DFT results

When a single silicon atom substituted into the molybdenum lattice 1.4 Å beneath the (100) face is calculated with RPBE on rescaled rev-vdW-DF2 geometries (remark: the same calculation in rev-vdW-DF2 missed its lab check on pure metals), the energy to replace one molybdenum atom with silicon using the elemental solids as reservoirs is -0.20 eV and the segregation energy relative to the equivalent site 4.6 Å below the surface (negative if this site is favored) is -0.13 eV. We ran r²SCAN on a Zn atom (neighbours O at 1.95, 1.98 and 2.12 Å; H at 1.63 Å; nearest metal In at 2.95 Å; 1.63 Å from the defect) at an O vacancy holding one H (charge +1; as H on metal; the missing O was bonded to 1 In and 3 Zn; nearest metals Zn at 1.9 Å, Zn at 2.0 Å, Zn at 2.1 Å, Zn at 2.7 Å and In at 3.0 Å) in amorphous indium-zinc oxide (1:1 In:Zn) (remark: not checked against measurements; a learned potential made the glass; includes a lasting rearrangement of the glass; without the cell's charged background, about 0.2 eV higher per unit of positive charge; with the core hole its sign may differ) and found that its Zn 1s binding energy shift without final-state effects, relative to the Zn average in the defect-free film is 0.57 eV and its change in the atom's initial-state Zn 1s binding energy on introducing the defect is 0.58 eV. When CHCHCH* dissociation into C2H2* and CH* on the N/Ti-terminated TiN(100) surface is calculated with rev-vdW-DF2 (remark: not checked against measurements), the reaction energy with each species adsorbed separately is 1.49 eV. We ran ωB97M-V//ωB97X-D3(BJ) on the gas-phase dissociative ionization e⁻ + SiMe(SH) → Si(SH) + CH3⁺ + 2 e⁻ (remark: not checked against measurements) and found that its thermochemical threshold E_th(0 K) is 12.88 eV. We ran RPBE//rev-vdW-DF2 on the loss of one O atom from adsorbed CO2 to the Rh(211) surface, leaving CO* and O*, at an oxygen precoverage of 15.0 atoms per nm² (lateral cell area: 1.07 nm²) (remark: the surface itself rearranges; the barrier may be too high, as the path starts above the reactants' lowest state; the layer rearranges into a higher form than its reference, and a lower one may exist; the search may have missed a lower arrangement of the layer) and found that its E_a from the adsorbed reactant is 3.21 eV. When the reaction Zn (adatom) + Al (top layer) → Zn (top layer) + Al (adatom) (incorporation of an adatom) on clean AlN(11-20) (1.07 nm² cell) is calculated with r2SCAN+rVV10, the Bader charge of the Zn atom (as an adatom) is -0.05 e and the Bader charge of the Zn atom (in the top layer) is 1.02 e. We ran transition-state theory on r2SCAN+rVV10 on one NH3 molecule in a-SiC:H with 42 at.% H (modeled as Si40C44H60) (one supercell's bottleneck, ring window of 9 Si + 9 C atoms, centered 1.63 Å from the nearest atom of the guest-free host, minimum contact distance d(H–H) = 1.81 Å) (remark: not checked against measurements; the glass is a bond-switching model; uncertain by an order of magnitude or more; a real film may be far more permeable) and found that its log10 P at 25 °C for that cell (dilute-gas permeability P in mol/(m·s·Pa)) is -38.9, its log10 P at 200 °C for that cell (dilute-gas permeability P in mol/(m·s·Pa)) is -30.5 and its log10 P at 400 °C for that cell (dilute-gas permeability P in mol/(m·s·Pa)) is -26.2. When face-centered cubic Ir is calculated with optB88-vdW, the (V − V_rev-vdW-DF2)/V_rev-vdW-DF2 for the relaxed structures is 1.7 %. We ran LAK on r2SCAN geometries on an O atom (bonded to 2 In and 2 Zn; 3.42 Å from the defect) at an O vacancy holding one H (charge +1; as H on metal; the missing O was bonded to 2 In and 1 Ga; nearest metals Ga at 1.9 Å, In at 2.1 Å, In at 2.7 Å, In at 3.5 Å and In at 3.6 Å) in amorphous InGaZnO4 (remark: such values missed their lab check; a learned potential made the glass) and found that its ¹⁷O quadrupole coupling constant (C_Q) is -3.10 MHz. When the point defect H_i in 4H-SiC (4H polytype, charge -1, atom: Si with 1 H at 1.79 Å and 4 C at 1.89 to 1.96 Å, 1.8 Å from the defect) is calculated with r²SCAN, the ground-state Bader charge of Si is 2.73 e and the defect-induced change in the Bader charge on silicon is 0.00 e. We ran r2SCAN+rVV10 on the band of the rock of CH2 bonded to C and N (mixed with the rock of CH3 bonded to C; 3 modes per cell) at the reacting site after the step Hf(NEtMe)4 → Hf(NEtMe)3* + NEtMe* on bare beta-Si3N4 (0001) (A_cell = 1.5 nm²) (remark: such values missed their lab check in r2SCAN+rVV10; the product may have lower forms) and found that its harmonic vibrational frequency of the band's lowest mode is 778 cm⁻¹ and its harmonic vibrational frequency of the band's highest mode is 798 cm⁻¹. When a Ga atom (bonded to 6 O; 2.85 Å from the defect) at interstitial H (charge -1; as H on metal; nearest metals Ga at 1.8 Å, In at 1.9 Å, In at 2.7 Å, Ga at 2.9 Å and Ga at 3.4 Å) in amorphous In-Ga oxide (In:Ga = 1:2) is calculated with LAK on r2SCAN geometries (remark: such values missed their lab check; a learned potential made the glass; usually not the lowest form at this charge), the gallium-71 quadrupolar coupling C_Q is 29.6 MHz. When H2PO4⁻ attack on cluster-modeled low-k organosilicate (Si(CH3)3-OSiH3) in water with Si-O bond rupture (direct mechanism with no adduct intermediate, 3 additional explicit waters, etchant concentration 1 mol/L) is calculated with ωB97M-V/SMD//B3LYP-D4 (remark: this method missed its lab check; the change with temperature is unreliable), the effective activation Gibbs energy at 80 °C (maximum rise above the lowest preceding minimum, reactants included) is 125.7 kJ/mol, the log10(k_Eyring/s⁻¹) per bond at 80 °C with 1 mol/L etchant is -5.7, the effective activation Gibbs energy at 160 °C (maximum rise above the lowest preceding minimum, reactants included) is 141.2 kJ/mol and the log10(k_Eyring/s⁻¹) per bond at 160 °C with 1 mol/L etchant is -4.1. We ran r²SCAN on one impact of a neutral 15 eV Ar atom on Cu(111) without adsorbates (incident along the normal, on a line that passes 0.71 Å from Cu at the top and 1.90 Å from Cu at the top, slab at 0 K, at the moment of the greatest force on the projectile) (remark: not checked against measurements; one trajectory, not a mean) and found that its potential energy relative to the slab at rest and the projectile at infinity is 8.93 eV. We ran one-shot HSE06 on r2SCAN+rVV10 orbitals and geometries on a free-standing (-201) film of 6 cation layers cut from β (C2/m) Ga2O3 (indexed on a 12.2 × 3.0 × 5.8 Å cell, 2×1 cell, with 2 H2O taken up on each face per 45 Å² cell) (remark: not checked against measurements; sensitive to the arrangement of H) and found that its ionisation energy change ΔIE from the bare film (bulk band-edge reference, two-face average) is -0.32 eV. We ran harmonic transition-state theory on optB88-vdW//rev-vdW-DF2 on Cl atom transfer from adsorbed Ti(CH3)Cl2 to the Si-terminated C54-TiSi2(111) surface, leaving Ti(CH3)Cl* (remark: the same calculation in rev-vdW-DF2 missed its lab check on barriers) and found that its 300 °C reverse rate constant per site at unit coverages, log10(k/s⁻¹) is 10.9.